Computed values

| formula | case | functional | remark | thermochemical threshold at 0 K [eV] |
|---|---|---|---|---|
| the gas-phase ion-pair formation e⁻ + SiMe3(NMe2) → SiMe3⁺ + NMe2⁻ + e⁻ | - | CCSD(T)//ωB97X-D3(BJ) | not checked against measurements | 9.87 |
| dissociative electron ionisation of an isolated Ni(CO)3(PH3) molecule into Ni(CO)3⁺, neutral PH3 and 2 outgoing electrons | - | B2GP-PLYP-D3(BJ)//ωB97X-D3(BJ) | not checked against measurements; the double hybrid and the other functionals disagree | 11.04 |
| gas-phase dissociative electron attachment e⁻ + Zr(OMe)4(NH3) → Zr(OMe)3(NH3) + OCH3⁻ | - | PBE0-D3(BJ)//ωB97X-D3(BJ) | not checked against measurements | 3.23 |
| gas-phase dissociative electron attachment e⁻ + GeMe2(tBu) → GeMe2⁻ + tBu | - | ωB97M-V//ωB97X-D3(BJ) | not checked against measurements | 1.18 |
| gas-phase ion-pair formation e⁻ + GaMe2(NHtBu) → GaMe2⁻ + NHtBu⁺ (rearranged) + e⁻ | - | ωB97M-V//ωB97X-D3(BJ) | not checked against measurements | 7.63 |
| the gas-phase ion-pair formation e⁻ + NFBr → NF⁺ + Br⁻ + e⁻ | - | B2GP-PLYP-D3(BJ)//ωB97X-D3(BJ) | not checked against measurements | 10.40 |
| electron-attachment-induced CO loss from gas-phase RuCl2(CO) giving RuCl2⁻ | - | r2SCAN-D4//ωB97X-D3(BJ) | not checked against measurements | -0.77 |
| reaction HfCl3(NSi2H6)(g) + e⁻ → HfCl2(NSi2H6)⁺(g, rearranged) + Cl⁻(g) + e⁻ | - | B2GP-PLYP-D3(BJ)//ωB97X-D3(BJ) | not checked against measurements | 8.03 |
| dipolar dissociation (DD) channel e⁻ + ZnHCl → Cl⁻ + [ZnH]⁺ + e⁻ (gas phase) | - | CCSD(T)//ωB97X-D3(BJ) | not checked against measurements | 8.99 |
| the gas-phase dissociative ionization e⁻ + GeF4(py) → GeF4 + pyridine⁺ + 2 e⁻ | py: pyridine | B2GP-PLYP-D3(BJ)//ωB97X-D3(BJ) | not checked against measurements | 9.95 |
| gas-phase dissociative electron attachment e⁻ + AlCl(NHMe) → AlCl + NHMe⁻ | - | ωB97M-V//ωB97X-D3(BJ) | not checked against measurements | 1.58 |
| gas-phase ion-pair formation e⁻ + Si(OH)2(OEt) → Si(OH)2⁺ + OEt⁻ + e⁻ | - | ωB97M-V//ωB97X-D3(BJ) | not checked against measurements | 10.18 |
| gas-phase ion-pair formation e⁻ + HNsBu2 → CH3CH2CH(CH3)NH⁺ (rearranged) + CH3CHCH2CH3⁻ + e⁻ | parent molecule: di-sec-butylamine | r2SCAN-D4//ωB97X-D3(BJ) | not checked against measurements | 8.12 |
| gas-phase dissociative electron attachment e⁻ + CuCl(CNMe) → CuCl⁻ + CNMe | CNMe: methyl isocyanide | PBE0-D3(BJ)//ωB97X-D3(BJ) | not checked against measurements | 0.92 |
| gas-phase dissociative electron attachment e⁻ + GeCl4(NHMe2) → GeCl4⁻ + HNMe2 | - | PBE0-D3(BJ)//ωB97X-D3(BJ) | not checked against measurements | -1.63 |
| the gas-phase dissociative ionization e⁻ + InMe2(SH) → InMe(SH)⁺ + CH3 + 2 e⁻ | - | ωB97M-V//ωB97X-D3(BJ) | not checked against measurements | 9.23 |
| the gas-phase dissociative electron attachment e⁻ + BCl2(Me-amd) → BCl2 + Me-amd⁻ | Me-amd: N,N'-dimethylacetamidinato | PBE0-D3(BJ)//ωB97X-D3(BJ) | not checked against measurements | 3.68 |
| the gas-phase dissociative ionization e⁻ + CF3CHFCHF2 → CHF2CHF + CF3⁺ + 2 e⁻ | parent molecule: 1,1,1,2,3,3-hexafluoropropane | B2GP-PLYP-D3(BJ)//ωB97X-D3(BJ) | this method's mean absolute error is over its lab check's limit | 12.97 |
| the gas-phase dissociative electron attachment e⁻ + NH2 → NH + H⁻ | - | B2GP-PLYP-D3(BJ)//ωB97X-D3(BJ) | not checked against measurements | 3.38 |
| dipolar dissociation (DD) channel e⁻ + SiHFClI → Cl⁻ + [SiHFI]⁺ + e⁻ (gas phase) | - | ωB97M-V//ωB97X-D3(BJ) | not checked against measurements | 8.88 |
| the gas-phase dissociative ionization e⁻ + Fe(CO)(NO) → Fe(NO) + CO⁺ + 2 e⁻ | - | r2SCAN-D4//ωB97X-D3(BJ) | not checked against measurements; a ground state's spin is unsure | 15.86 |
| e + MoO2FCl → O + MoOFCl+ + 2e (dissociative ionization, gas phase) | - | B2GP-PLYP-D3(BJ)//ωB97X-D3(BJ) | not checked against measurements | 15.72 |
| gas-phase electron-impact dissociative ionization HCl + e⁻ → H⁺ + Cl + 2e⁻ | - | r2SCAN-D4//ωB97X-D3(BJ) | not checked against measurements | 17.96 |
| gas-phase electron-impact dissociative ionization CF3SH + e⁻ → F⁺ + CF2SH + 2e⁻ | parent molecule: trifluoromethanethiol | CCSD(T)//ωB97X-D3(BJ) | not checked against measurements | 22.51 |
| gas-phase dissociative electron attachment e⁻ + NbEtCl4 → NbCl4⁻ + C2H5 | - | r2SCAN-D4//ωB97X-D3(BJ) | not checked against measurements | -0.91 |
| dissociative electron attachment to gas-phase OsI yielding I⁻ and Os | - | B2GP-PLYP-D3(BJ)//ωB97X-D3(BJ) | not checked against measurements; includes a large, rough spin-orbit shift | -0.50 |
| gas-phase dissociative electron attachment e⁻ + SiCl2(OiPr) → SiCl2 + OiPr⁻ | - | ωB97M-V//ωB97X-D3(BJ) | not checked against measurements | 1.22 |
| electron-impact dissociative attachment of C2H5F gas forming CH2FCH2 and H⁻ | parent molecule: fluoroethane | r2SCAN-D4//ωB97X-D3(BJ) | not checked against measurements | 3.45 |
| dipolar dissociation (DD) channel e⁻ + GeOBr2 → O⁻ + [GeBr2]⁺ + e⁻ (gas phase) | - | PBE0-D3(BJ)//ωB97X-D3(BJ) | not checked against measurements | 11.43 |
| gas-phase dissociative ionization e⁻ + i-C3F7I → CF3CFICF2⁺ + F + 2 e⁻ | parent molecule: heptafluoro-2-iodopropane | ωB97M-V//ωB97X-D3(BJ) | - | 13.50 |
| the gas-phase dissociative electron attachment e⁻ + P(vinyl)3 → P(vinyl)2 + C2H3⁻ | - | CCSD(T)//ωB97X-D3(BJ) | not checked against measurements | 2.50 |
| gas-phase dissociative ionization e⁻ + SiBr(OMe)2 → SiBr(OMe)⁺ + OCH3 + 2 e⁻ | - | r2SCAN-D4//ωB97X-D3(BJ) | not checked against measurements | 11.65 |